DFT results

| Compound | Symmetry | Functional | Result |
|---|---|---|---|
| MgCaSe2 | #123 | DFT-r2SCAN | nearest-neighbour Ca–Se distance 2.87 angstrom; nearest-neighbour Mg–Se distance 2.87 angstrom |
| PuRb2CsCl5 | #71 | r²SCAN+U | Pu 5f electron count per atom (filled states) 6.0; plutonium 5f band centre (filled states only, valence band top at zero) -0.58 eV; Cl 3p electron count per atom (filled states) 5.6; chlorine 3p band centre (filled states only, valence band top at zero) -5.85 eV |
| CaAsI | #11 | r²SCAN+rVV10 | average Bader volume per Ca atom 14.2 Å^3; average Bader volume per As atom 27.2 Å^3; average Bader volume per I atom 45.3 Å^3 |
| Rh5Ni2Cr | #139 | DFT-r2SCAN | atomic volume 12.9 Å^3/atom |